Simulation summary

amorphous SiO₂ surface bearing 4.1 OH groups per nm², reaction O-H* + MoO2Cl2 → O-MoO2Cl* + HCl at a full inhibitor layer of benzotriazole (bound by benzotriazole + OH* → C6H4N3* + H2O; 2.1 per nm²), in-plane cell area 1.45 nm², pressure of the gas 10 Pa; transition-state theory on optB88-vdW//r²SCAN+rVV10 (remark: not checked against measurements; one patch of a glass that a learned potential made; the slab has a lower form; with estimated vibrations); activation energy of the reaction from the adsorbed state, from the local Arrhenius slope at 400 °C: 1.36 eV; common logarithm of the forward reaction rate coefficient (per second, from the adsorbed state) at 400 °C: 3.1; log10(k_rev/s⁻¹) at 400 °C: 9.9; EA (Arrhenius) for volatile product desorption at 400 °C: 0.47 eV; log10 of the desorption rate constant of the gaseous product in s⁻¹ at 400 °C: 11.6; log10 of the reactive sticking coefficient at 400 °C: -5.7